Crystal, Symmetry, Theory, Remark, Bulk modulus [GPa]
BaCaMo2O8, I-4, vdW-DF2, -, 65
cubic intermetallic MgYPdAu, "F-43m, No. 216", DFT-LDA, -, 107
tetragonal BeHg4Se5 (beryllium mercury selenide), "I-4, No. 82", PET-OMAD-S+D3(BJ) (machine-learned potential), -, 59
W2ZnSi3, P4mm, GGA-PBEsol, -, 207
rhombohedral Mg2Zn3O5 (magnesium zinc oxide), "R3m, No. 160", MACE-MPA-0 (machine-learned potential), -, 124
tetragonal intermetallic Zr4W, "I4/m, No. 87", GGA-PBEsol, -, 106
tetragonal SrCa2SnO (strontium calcium tin oxide), "P4/mmm, No. 123", MACE-MPA-0 (machine-learned potential), -, 56
tetragonal Cs2PoBr5Cl, "I4mm, No. 107", GGA-PBEsol, -, 11
orthorhombic MgCa2PAs, "Cmc2_1, No. 36", GGA-PBEsol, -, 50
trigonal GaAsSiS, "P3m1, No. 156", rev-vdW-DF2, -, 34
monoclinic Ga2In2AsSb3, "Pm, No. 6", GGA-PBEsol, -, 49
trigonal ZrGe2O6, "P-31m, No. 162", GGA-PBEsol, -, 225
cubic intermetallic Ni4In5Sn3, "P-43m, No. 215", PET-OMat-S (machine-learned potential), -, 79
rhombohedral Ba2SrSc4O9 (barium strontium scandium oxide), "R-3m, No. 166", rigid-ion Morse (force field), -, 129
monoclinic Zn2HgCd3TeSe5, "Cm, No. 8", PET-OMat-S (machine-learned potential), -, 45
tetragonal intermetallic LaPt5Al2, "I4/mmm, No. 139", PET-OMat-S (machine-learned potential), -, 150
tetragonal Ti5S4 (titanium sulfide), "I4/m, No. 87", GGA-PBEsol, -, 105
tetragonal Ti2As3S, "P4mm, No. 99", MACE-MPA-0 (machine-learned potential), -, 111
rhombohedral NaGaIn2Cl6 (sodium gallium indium chloride), "R-3, No. 148", HSE, -, 17
tetragonal intermetallic HfZr3Pd2, "P4mm, No. 99", PET-OMat-S (machine-learned potential), -, 119
TaMoW2, Fm-3m, r²SCAN, -, 279
SrZn2Ga, R-3m, r²SCAN, -, 47
tetragonal intermetallic La3ZnGa2, "P4/mmm, No. 123", r²SCAN, -, 52
tetragonal intermetallic Mg3Cu2Pb, "P4/mmm, No. 123", GGA-PBEsol, -, 58
tetragonal intermetallic Ti3Nb2Cu, "P4/mmm, No. 123", GGA-PBEsol, -, 140
tetragonal intermetallic Ru4Ni2Al3Ga3, "I4/mmm, No. 139", r²SCAN, -, 203
Zr2Au4ZnAl, P-3m1, GGA-PBEsol, -, 151
orthorhombic HgCd2S2Te, "Imm2, No. 44", Stillinger-Weber (force field), -, 55
CoNiGe4, R-3m, GGA-PBEsol, -, 131
monoclinic Ag3BiS4 (silver bismuth sulfide), "C2/m, No. 12", MACE-MPA-0 (machine-learned potential), doubtful: the cell is unstable against strain in DFT, 53
monoclinic ScLuSi2O7, "C2, No. 5", GGA-PBEsol, -, 157
monoclinic Zn3Be2Se3TeS, "Cm, No. 8", PET-OMat-S (machine-learned potential), -, 61